CoAl (R-3m), +1.5% uniaxial strain along [11-20] by DFT (PBEsol) -> c 11.50 Å, density 5.949 g/cm³, nearest-neighbor distance averaged over all atoms 2.458 Å, minimum first-shell distance around Al 2.458 Å, longest Al bond length in the first coordination shell 2.722 Å, average transverse strain -0.555 % [experiment: unstrained CoAl (Pm-3m): density 6.04 g/cm³ (given as specific gravity)]
CoPt2NiSi4 (cobalt platinum nickel silicide) (Pm, No. 6), biaxially strained by -1% in the (010) plane by r2SCAN meta-GGA -> a-axis lattice constant 5.224 Å, cell length b 3.501 Å, c 5.805 Å, density 9.699 g/cm³, nearest-neighbor distance averaged over all atoms 2.314 Å, minimum first-shell distance around Pt 2.418 Å
SnGeSe2, sheet, +1% biaxial strain in its plane by DFT (PBEsol) -> lowest optical-branch frequency at the BZ center (negative for an imaginary mode) 58.19 cm-1
Nb2AsP (Imm2), +1% biaxial strain in the (001) plane by DFT (PBE) (remark: doubtful) -> density of states within about 0.2 eV of the Fermi energy 0.180 states/eV per atom